DFT results

* B/P co-doped amorphous silica (3 B and 2 P per 14 Si, Si$_{28}$B$_6$P$_4$O$_{75}$ supercell), reaction Si-O + H2 → Si-H + H-O of one molecule with one Si-O bond, product of attack on a representative 1.62 Å Si–O bond, attacked Si initially coordinated by 4 O, leaving O by 2 Si at 143° to that bond: r²SCAN+rVV10 (remark: the glass is a bond-switching model) internuclear distance r between the attacked silicon and the leaving oxygen 3.38 Å, Si···H separation of the attacked centre and the guest molecule's attacking atom 1.45 Å, r(attacking H···transferred H) 2.39 Å, distance of the transferred hydrogen atom from the leaving oxygen atom 0.97 Å
* the aqueous cleavage of the Ge-O bond of GeH2(SiH3)-OH (a cluster model of SiGe) by HF2⁻, 3 further explicit waters, etchant at 1 mol/L, associative path: r²SCAN-D4/SMD//B3LYP-D4 (remark: this method missed its lab check; the change with temperature is unreliable) log10 of the per-bond transition state theory rate in s⁻¹ at 80 °C in 1 M etchant 4.8
* silicon nitride (P6$_3$/m, no. 176), cleavage along the (0001) plane, β-Si$_3$N$_4$ type, cleavage between atomic layers 1.45 Å apart, mixed Si/N termination on both faces: r2SCAN meta-GGA (remark: on a k-mesh that may miss the band edges) calculated band gap at a rigid opening of 0.15 Å 4.72 eV, calculated band gap at a rigid opening of 0.3 Å 4.36 eV, calculated band gap at a rigid opening of 0.45 Å 3.90 eV, calculated band gap at a rigid opening of 0.6 Å 3.40 eV, calculated band gap at a rigid opening of 0.8 Å 2.78 eV, calculated band gap at a rigid opening of 1.05 Å 2.11 eV
* single W adatom on free-standing pristine monolayer 1H-MoS$_2$ under 2% biaxial tensile strain, saddle-point geometry for through-sheet diffusion: r²SCAN+rVV10 absolute out-of-plane displacement from the sheet mid-plane 1.12 Å, Bader partial charge of tungsten 1.17 e, W magnetic moment (Hirshfeld) 0.00 Bohr magnetons, net spin magnetization 0 Bohr magnetons, shortest W–S distance d$_{min}$ 2.29 Å, shortest W–Mo distance d$_{min}$ 2.38 Å
* amorphous In-Ga mixed oxide with a molar In-to-Ga ratio of 1:5, O atom (neighbours Ga at 1.83 Å (which has 4 O), Ga at 1.90 Å (5 O), Ga at 1.98 Å (6 O); 2.98 Å from the defect) at an O vacancy holding two H (charge +1; as H2; the missing O was bonded to 3 Ga; nearest metals Ga at 2.2 Å, Ga at 2.2 Å, Ga at 2.5 Å, In at 3.5 Å and Ga at 3.7 Å): LAK on r²SCAN geometries (remark: not checked against measurements; a learned potential made the glass; it may ionize in a larger cell; this form is never the stable one in HSE06) Fermi contact coupling A$_{iso}$ of ¹⁷O -50.5 MHz, oxygen-17 principal hyperfine parameter A of smallest magnitude -44.6 MHz, ¹⁷O HFC tensor principal value of intermediate magnitude -44.6 MHz, principal value of A(¹⁷O) with the largest magnitude -62.3 MHz
* ruthenium aluminide (Pm-3m, no. 221), Li diffusion via vacancies, substitutional on the Al site, paired with an Al vacancy, chemical potentials limited by the elemental phases or spontaneous vacancy formation, competing compounds neglected: optB86b-vdW on r²SCAN geometries (remark: the same calculation in r2SCAN missed its lab check; a structure wasn't relaxed in its final electronic state; an upper bound; the vacancy wasn't relaxed in its final electronic state; diffusion in real samples may be far faster) diffusion activation energy at the equilibrium vacancy concentration under Ru-rich conditions 5.26 eV, diffusion activation energy at the equilibrium vacancy concentration under Al-rich conditions 6.52 eV
* FeB-type hafnium monosilicide: r2SCAN meta-GGA (remark: not checked against measurements) fraction of the total Fermi surface area in closed electron pockets 59 %, contribution of closed hole sheets to the total Fermi surface area 40 %
* MgCl2(10-14), reaction Mg(acac)* + Cl* → Mg vacancy + MgCl(acac)(g) at a top Mg atom (originally bonded to 5 Cl), 1.56 nm² cell: r²SCAN+rVV10 (remark: not checked against measurements) etch product desorption energy 2.83 eV
* dissociative attachment (e + Ti(SH) → SH⁻ + Ti, gas phase): CCSD(T)//ωB97X-D3(BJ) (remark: not checked against measurements; a ground state's spin is unsure) thermochemical reaction threshold ΔE(0 K) 0.75 eV
* reaction HF + Ge(SiH$_3$)$_3$(OSiH$_3$) → GeF(SiH$_3$)$_2$(OSiH$_3$) + SiH$_4$ in aqueous solution, 1 mol dm⁻³ in pure water, undissociated forms, no explicit solvent: ωB97M-V/SMD//B3LYP-D4 (remark: checked against only a few measurements; the continuum hydrates HF too weakly) reaction free energy at 25 °C -55.4 kJ/mol, electronic energy change of the reaction -45.2 kJ/mol
* rutile cell of 8 TiO$_2$ formula units in which 1 Al and 1 Ta occupy Ti sites, lowest-energy arrangement identified, zero stress, space group Cm (No. 8), axes of the ideal rutile cell with a ≤ b: PBEsol on r²SCAN+rVV10 geometries (remark: not checked against measurements) average BEC of Ti along a 5.95 e, mean Born effective charge Z*$_{bb}$ of Ti 5.95 e, average dynamical effective charge of titanium in the c direction 6.94 e, average BEC of Al along a 3.60 e, mean Born effective charge Z*$_{bb}$ of Al 3.60 e, average dynamical effective charge of aluminum in the c direction 4.21 e
* amorphous In-Ga-Zn oxide (In:Ga:Zn = 1:1:2), Zn atom (bonded to 3 O; 2.45 Å from the defect) at interstitial H (charge -1; as a hydroxyl; nearest metals Ga at 2.3 Å, Zn at 2.4 Å, Zn at 2.5 Å, Ga at 2.6 Å and In at 2.8 Å): HSE06 on r²SCAN geometries (remark: such values missed their lab check; a learned potential made the glass; metals trap two of the electrons, and in HSE06 such forms are almost never as stable as charge +1; includes a lasting rearrangement of the glass) zinc-67 quadrupolar coupling C_Q 53.1 MHz
* W(110) with adsorbed SiH$_2$Cl$_2$: optB88-vdW//rev-vdW-DF2 (remark: the same calculation in rev-vdW-DF2 missed its lab check on binding energies; some starts fell apart, so it may be short-lived) harmonic Gibbs free energy of adsorption at 10 Pa and 200 °C -1.31 eV, harmonic Gibbs free energy of adsorption at 10 Pa and 300 °C -1.05 eV, harmonic Gibbs free energy of adsorption at 10 Pa and 400 °C -0.79 eV
* boron–yttrium neutral-atom pair in isolation, lowest-energy spin-unrestricted solution found: scalar-relativistic LDA (remark: unlike r2SCAN's) net number of unpaired electrons at 0.35 Å 0.00, net number of unpaired electrons at 1.8 Å 0.00
* amorphous phase of In-Ga-Zn-O with 1:2:1 cation stoichiometry, Ga atom (bonded to 4 O; 2.38 Å from the defect) at interstitial H (charge +1; as a hydroxyl; nearest metals Ga at 2.4 Å, Ga at 2.4 Å, Zn at 2.4 Å, Ga at 2.7 Å and Zn at 2.8 Å): r2SCAN meta-GGA (remark: not checked against measurements; a learned potential made the glass; without the cell's charged background, about 0.2 eV higher per unit of positive charge; with the core hole its sign may differ) initial-state Ga 1s core-level shift (CLS) from the mean Ga binding energy in the defect-free film 0.17 eV, Ga 1s BE shift (initial state only, same atom, defective minus pristine) 0.31 eV
* 4H-silicon carbide, Na-on-C substitution, 4H, C(h) site, q = +3, Na off-site in an interstitial-vacancy-like geometry: r2SCAN meta-GGA Na off-site displacement Δr 1.26 Å